crystal; system; method; remark; result
dehydrated a-SiO2 surface carrying free OH groups (1.4 per nm²) alongside strained, exposed Si atoms; "surface Si atom (bonded to 4 O, and to O of the adsorbate; 1.5 Å below the adsorbate-free surface's top heavy atom) beside intact adsorbed SiMe3(OEt), 0.69 nm⁻² coverage"; r²SCAN ΔSCF on r²SCAN+rVV10 geometries; "its lab check passed, but had no case like this; one small patch, and a learned potential made the glass; the surface is metastable, as it has a lower form"; "binding energy E_b of the silicon 2p3/2 level with respect to the vacuum level of the surface without adsorbates (calibrated to one measured line) 109.33 eV; Si 2p3/2 binding energy shift relative to the substrate peak 0.52 eV; initial-state Si 2p3/2 chemical shift referenced to the substrate signal 0.81 eV; Si 2p3/2 final-state shift vs. the substrate line -0.29 eV"
clean (010) face of orthorhombic NiSi (Pnma, shortest axis b); "surface Si atom (bonded to 4 Ni and Si, and to C of the adsorbate; 0.1 Å above the adsorbate-free surface's top heavy atom) beside reacted CF3 (split into CF2 (on Si) and F (on Si)), 0.89 nm⁻² coverage"; r²SCAN ΔSCF on r²SCAN+rVV10 geometries; "its lab check passed, but had no case like this; the thin slab distorts; the surface is metastable, as it has a lower form; other products may be lower"; "Si 2p3/2 BE (vs. E_F, one-point calibration to experiment) 99.15 eV; Si 2p3/2 binding energy shift relative to the substrate peak -0.42 eV; initial-state Si 2p3/2 chemical shift referenced to the substrate signal -0.45 eV; Si 2p3/2 final-state shift vs. the substrate line 0.03 eV"
pristine monoclinic ZrO2(-111); "Si atom (in SiH3; bonded to 3 H, and to O of the surface) of reacted Si2H6 (split into SiH3 (on O) and SiH3 (on Zr)), 0.75 nm⁻² coverage"; r²SCAN ΔSCF on r²SCAN+rVV10 geometries; "its lab check passed, but had no case like this; other products may be lower"; binding energy E_b of the silicon 2p3/2 level with respect to the vacuum level of the surface without adsorbates (calibrated to one measured line) 106.19 eV
structurally distorted (100)-oriented cubic TaN with a bare surface; "Si atom (in SiH2; bonded to 2 H, and to N and 2 Ta of the surface) of reacted trisilylamine (split into SiH2 (on N and Ta), 3 × H (on Ta) and H4NSi2 (on N and Ta)), 0.65 nm⁻² coverage"; RPBE ΔSCF on r²SCAN+rVV10 geometries; "its lab check passed, but had no case like this; the thin slab distorts; the surface is metastable, as it has a lower form; the slab is probably too thin, so it may be 0.4 eV off; other products may be lower"; Si 2p3/2 BE (vs. E_F, one-point calibration to experiment) 100.32 eV
pristine rhodium (111) substrate; "Si atom (in CH3Cl2Si; bonded to C and 2 Cl, and to Rh of the surface) of reacted SiMeCl3 (split into CH3Cl2Si (on Rh) and Cl (on Rh)), 1.01 nm⁻² coverage"; r²SCAN ΔSCF on r²SCAN+rVV10 geometries; "its lab check passed, but had no case like this; other products may be lower"; Si 2p3/2 BE (vs. E_F, one-point calibration to experiment) 100.89 eV
clean Si(100)-p(2×2) with buckled dimers; "surface Si atom (bonded to 3 Si, and to Cl of the adsorbate; 0.4 Å below the adsorbate-free surface's top heavy atom; one of 2 alike) beside intact adsorbed AlCl3, 0.85 nm⁻² coverage"; r²SCAN ΔSCF on r²SCAN+rVV10 geometries; its lab check passed, but had no case like this; "binding energy E_b of the silicon 2p3/2 level with respect to the vacuum level of the surface without adsorbates (calibrated to one measured line) 105.11 eV; Si 2p3/2 binding energy shift relative to the substrate peak 0.86 eV; initial-state Si 2p3/2 chemical shift referenced to the substrate signal 0.86 eV; Si 2p3/2 final-state shift vs. the substrate line 0.00 eV"
pristine ruthenium (0001) substrate; Si atom (bonded to 3 Ru of the surface) of intact adsorbed SiH3, 0.99 nm⁻² coverage; RPBE ΔSCF on r²SCAN+rVV10 geometries; "its lab check passed, but had no case like this; at best metastable, as a reacted form is lower"; Si 2p3/2 BE (vs. E_F, one-point calibration to experiment) 99.17 eV
adsorbate-free (111) surface of CoSi2 with Si/Co/Si as its top three atomic layers; "surface Si atom (bonded to 3 Co and 2 Si, and to F of the adsorbate; level with the adsorbate-free surface's top heavy atom; one of 2 alike) beside intact adsorbed TiF4, 0.91 nm⁻² coverage"; r²SCAN ΔSCF on r²SCAN+rVV10 geometries; its lab check passed, but had no case like this; "Si 2p3/2 BE (vs. E_F, one-point calibration to experiment) 99.83 eV; Si 2p3/2 binding energy shift relative to the substrate peak 0.44 eV; initial-state Si 2p3/2 chemical shift referenced to the substrate signal 0.41 eV; Si 2p3/2 final-state shift vs. the substrate line 0.03 eV"
pristine monoclinic HfO2(-111); "Si atom (in SiH3; bonded to 3 H, and to O of the surface) of reacted trisilylamine (split into SiH3 (on O) and H6NSi2 (on Hf)), 0.76 nm⁻² coverage"; r²SCAN ΔSCF on r²SCAN+rVV10 geometries; "its lab check passed, but had no case like this; other products may be lower"; binding energy E_b of the silicon 2p3/2 level with respect to the vacuum level of the surface without adsorbates (calibrated to one measured line) 106.66 eV
Mo(110)-(2×1)-O (θ = 1/2, 3-fold hollow sites); "Si atom (bonded to 3 H and N; Si-N 1.75 Å) of intact adsorbed trisilylamine, 0.89 nm⁻² coverage"; RPBE ΔSCF on r²SCAN+rVV10 geometries; "its lab check passed, but had no case like this; at best metastable, as a reacted form is lower"; Si 2p3/2 BE (vs. E_F, one-point calibration to experiment) 101.29 eV
non-crystalline Si3N4 functionalized with NH2 at 4.3 groups/nm² and NH at 4.3 groups/nm²; "surface Si atom (bonded to 4 N; 3.6 Å below the adsorbate-free surface's top heavy atom) beside reacted MeSO3H (split into CH3O3S (on Si) and H (on N)), 0.86 nm⁻² coverage"; r²SCAN ΔSCF on r²SCAN+rVV10 geometries; "its lab check passed, but had no case like this; one small patch, and a learned potential made the glass; the surface is metastable, as it has a lower form; other products may be lower"; "binding energy E_b of the silicon 2p3/2 level with respect to the vacuum level of the surface without adsorbates (calibrated to one measured line) 105.41 eV; Si 2p3/2 binding energy shift relative to the substrate peak 0.17 eV; initial-state Si 2p3/2 chemical shift referenced to the substrate signal 0.20 eV; Si 2p3/2 final-state shift vs. the substrate line -0.03 eV"
clean C54-TiSi2(001) slab; Si atom (bonded to 2 H and 2 Cl, and to Ti and 2 Si of the surface) of intact adsorbed SiH2Cl2, 0.64 nm⁻² coverage; PBEsol ΔSCF on r²SCAN+rVV10 geometries; "its lab check passed, but had no case like this; the thin slab distorts; the surface is metastable, as it has a lower form; at best metastable, as a reacted form is lower"; "Si 2p3/2 BE (vs. E_F, one-point calibration to experiment) 100.99 eV; Si 2p3/2 binding energy shift relative to the substrate peak 1.83 eV"
bare a-InGaZnO4 surface; "Si atom (bonded to 3 H and N; Si-N 1.74 Å) of intact adsorbed trisilylamine, 0.86 nm⁻² coverage"; PBEsol ΔSCF on r²SCAN+rVV10 geometries; "its lab check passed, but had no case like this; one small patch, and a learned potential made the glass; at best metastable, as a reacted form is lower"; binding energy E_b of the silicon 2p3/2 level with respect to the vacuum level of the surface without adsorbates (calibrated to one measured line) 106.84 eV
clean Si0.5Ge0.5(100)-p(2×2) with buckled dimers; "surface Si atom (bonded to Si and 2 Ge, and to C of the adsorbate; 0.5 Å below the adsorbate-free surface's top heavy atom) beside reacted AlMe3 (split into C2H6Al (on Ge and Si) and CH3 (on Si)), 0.82 nm⁻² coverage"; PBEsol ΔSCF on r²SCAN+rVV10 geometries; "its lab check passed, but had no case like this; one random arrangement of the alloy; other products may be lower"; "binding energy E_b of the silicon 2p3/2 level with respect to the vacuum level of the surface without adsorbates (calibrated to one measured line) 104.78 eV; Si 2p3/2 binding energy shift relative to the substrate peak 0.49 eV"
hydroxyl-terminated wurtzite ZnO(0001) with bridging OH at a surface density of 5.6 nm⁻²; "Si atom (in C3H9Si; bonded to 3 C, and to O of the surface) of reacted SiMe3Cl (split into C3H9Si (on O) and Cl (on Zn)), 0.92 nm⁻² coverage"; PBEsol ΔSCF on r²SCAN+rVV10 geometries; "its lab check passed, but had no case like this; the slab has an unscreened polarization field; the slab's own field lowers the top's lines by roughly 0.2 eV against the substrate's; other products may be lower"; binding energy E_b of the silicon 2p3/2 level with respect to the vacuum level of the surface without adsorbates (calibrated to one measured line) 103.52 eV
clean TiN(100); Si atom (bonded to N and 3 C) of intact adsorbed SiMe3(NMe2), 0.86 nm⁻² coverage; r²SCAN ΔSCF on r²SCAN+rVV10 geometries; "its lab check passed, but had no case like this; the hole is probably overscreened in this small cell"; Si 2p3/2 BE (vs. E_F, one-point calibration to experiment) 102.58 eV